Calculated properties

Within HSE06, ordered Cd<sub>0.2</sub>Zn<sub>0.8</sub>S<sub>0.2</sub>Te<sub>0.8</sub> (space group Imm2) is found to have a volume per atom of 28 A^3/atom.